DFT results

We ran r²SCAN+rVV10 on SiHMe3 adsorbed on hydroxylated β-Ga2O3(010), with 5.8 terminal OH and 5.8 bridging OH per nm² (coverage 0.73 per nm², intact) and found that its shortest bond from adsorbate H to surface Ga is 2.23 Å and its largest change in Si-H bond length on adsorption is 0.020 Å.